Calculated properties

Task: estimate the r²SCAN+rVV10 result for the reaction Ru(EtCp)2 → C14H17Ru* + H* (by C-H scission; Ru(EtCp)2 = bis(ethylcyclopentadienyl)ruthenium) at a full inhibitor layer of p-toluidine (bound by toluidine → C7H8N* + ½ H2; 1.9 per nm²) on clean Ru(0001) surface (slab cell with a surface area of 1.57 nm²).
Answer: C–H distance between the reacting atoms in the transition state 1.53 Å, H–Ru distance between the reacting atoms in the transition state 2.53 Å and C–Ru distance between the reacting atoms in the transition state 2.17 Å

Task: estimate the r²SCAN+rVV10 result for the reaction Hf(NMe2)4 → C8H23HfN4* + H* (by C-H scission; Hf(NMe2)4 = tetrakis(dimethylamido)hafnium) at a full inhibitor layer of butanoic acid (bound by nPrCOOH → C4H7O2* + ½ H2; 6.1 per nm²), less one molecule per cell, on clean Cu(111) surface (slab cell with a surface area of 1.48 nm²) (remark: an unconfirmed saddle; the inhibitors move aside, over an unknown barrier).
Answer: C–H distance between the reacting atoms in the transition state 1.81 Å, H–Cu distance between the reacting atoms in the transition state 1.91 Å and C–Cu distance between the reacting atoms in the transition state 3.25 Å